PbSnCs2Se6 (P1, No. 1) by r²SCAN (remark: doubtful: the cell and its end members may not have kept one structure) -> energy of mixing from CsSnSe3 and CsPbSe3 in the P-1 structure 18.91 meV/atom